Computed values

When K₂PdCl₄ (P4/mmm, #123) is calculated with DFT-PBEsol, the heat of formation is -1.4 eV per atom. Experiment gives K2PdCl4 (P4/mmm) a formation enthalpy of -1095 kJ/mol (298.15 K). We ran rSCAN on Ni₄GePt (P6̄m2, #187) (remark: doubtful: it includes the strain energy of another functional's geometry) and found that its heat of formation is -0.1 eV per atom.